1. Heusler Ni2NbAl: r²SCAN D_calc 7.49 g/cc, energy relative to competing phases 19 meV atom⁻¹, E_coh 5.28 eV/atom, total density of states (TDOS) at EF 0.54 per eV per atom
2. Ba2InO3Br (P4/nmm): r²SCAN D_calc 6.06 g/cc, energy relative to competing phases -23 meV atom⁻¹, E_coh 4.82 eV/atom
3. Hf2TaNiH4 (P4/mmm): r²SCAN D_calc 12.38 g/cc, energy relative to competing phases 148 meV atom⁻¹, E_coh 4.66 eV/atom, total density of states (TDOS) at EF 0.36 per eV per atom
4. CsGaO2 (Pbca): r²SCAN D_calc 5.48 g/cc, energy relative to competing phases 12 meV atom⁻¹, E_coh 4.28 eV/atom
5. α-Ga2O3: r²SCAN D_calc 6.46 g/cc, energy relative to competing phases 18 meV atom⁻¹, E_coh 4.91 eV/atom; vs observed: density = 6.44 g/cm³ (corundum, calculated from unit cell); Ga2O3 (C2/m): cohesive energy = 4.94 eV per atom (heats of formation)
6. LaThPd2Si6 (P4mm): r²SCAN D_calc 6.90 g/cc, energy relative to competing phases 30 meV atom⁻¹, E_coh 5.29 eV/atom, total density of states (TDOS) at EF 0.24 per eV per atom
7. Hf2PdH2 (I4/mmm): PBEsol D_calc 12.68 g/cc, total density of states (TDOS) at EF 0.66 per eV per atom
8. SrTeO3 (P21/m): r²SCAN D_calc 5.28 g/cc, E_coh 4.59 eV/atom; vs observed: SrTeO3 (phase not stated): density = 4.82 g/cm³
9. NaPd3H4 (Cmmm): r²SCAN D_calc 7.86 g/cc, energy relative to competing phases 78 meV atom⁻¹, E_coh 2.98 eV/atom, total density of states (TDOS) at EF 0.15 per eV per atom
10. BaTlPb (P3m1): PBEsol D_calc 8.54 g/cc, total density of states (TDOS) at EF 0.45 per eV per atom
11. PtP2H2 (P21/c): r2SCAN+rVV10 D_calc 6.35 g/cc, energy relative to competing phases 94 meV atom⁻¹, E_coh 3.96 eV/atom
12. RbHfF5 (Cmcm): r²SCAN D_calc 4.56 g/cc, E_coh 5.47 eV/atom
13. In2ZrOF4 (Pnma): r2SCAN+rVV10 D_calc 4.89 g/cc, energy relative to competing phases 109 meV atom⁻¹, E_coh 5.06 eV/atom
14. LaBi2O4I (P4/mmm): r2SCAN+D4 D_calc 8.00 g/cc, energy relative to competing phases -61 meV atom⁻¹
15. In3Nb2MoS6 (P-62m): rev-vdW-DF2 D_calc 5.48 g/cc, total density of states (TDOS) at EF 0.26 per eV per atom
16. Ba3Hf2O7 (I4/mmm): r²SCAN D_calc 7.70 g/cc, energy relative to competing phases -1 meV atom⁻¹, E_coh 6.75 eV/atom
17. Nd3Te4 (I-43d): r²SCAN D_calc 7.16 g/cc, energy relative to competing phases 57 meV atom⁻¹, total density of states (TDOS) at EF 0.70 per eV per atom; vs observed: density = 7.41 g/cm³ (cubic, theoretical density)
18. LuHfN2 (R-3m): r²SCAN D_calc 12.90 g/cc, energy relative to competing phases -15 meV atom⁻¹, E_coh 7.09 eV/atom, total density of states (TDOS) at EF 0.21 per eV per atom
19. LiTaSi2O7 (P21): r²SCAN D_calc 4.25 g/cc, energy relative to competing phases 27 meV atom⁻¹, E_coh 6.49 eV/atom
20. KBrCl2 (Pbca): r2SCAN+rVV10 D_calc 2.71 g/cc, E_coh 2.52 eV/atom
21. Li2GeSeS2 (Cmc21): r2SCAN+rVV10 D_calc 3.00 g/cc, energy relative to competing phases -4 meV atom⁻¹, E_coh 3.68 eV/atom
22. Cr2S3 (Immm): r2SCAN+rVV10 D_calc 3.78 g/cc, E_coh 4.32 eV/atom; vs observed: Cr2S3 (phase not stated): density = 3.77 g/cm³ (292 K), cohesive energy = 4.05 eV per atom (heats of formation)
23. LuNbCo2Ge4 (Immm): r²SCAN D_calc 8.91 g/cc, energy relative to competing phases 64 meV atom⁻¹, E_coh 4.88 eV/atom, total density of states (TDOS) at EF 0.42 per eV per atom
24. CoPdTe4 (C2/m): r2SCAN+rVV10 D_calc 7.94 g/cc, energy relative to competing phases 8 meV atom⁻¹, E_coh 3.50 eV/atom, total density of states (TDOS) at EF 0.31 per eV per atom